isolated Pt adatom on Cu(110) under 1.5% biaxial compressive strain by RPBE (remark: the same calculation in r2SCAN+rVV10 missed its lab check on metal adatoms) → adatom binding energy relative to the free atom (negative = bound) -4.746 eV
single P atom adsorbed on Pt(111) by GGA-PBEsol (remark: not checked against measurements) → adatom binding energy relative to the free atom (negative = bound) -6.107 eV
single Re atom adsorbed on monolayer 1T-HfS2 by GGA-PBEsol (remark: the same calculation in r2SCAN+rVV10 missed its lab check on metal adatoms) → adatom binding energy relative to the free atom (negative = bound) -5.166 eV
single O atom adsorbed on Nb(100) by GGA-PBEsol (remark: not checked against measurements) → adatom binding energy relative to the free atom (negative = bound) -8.456 eV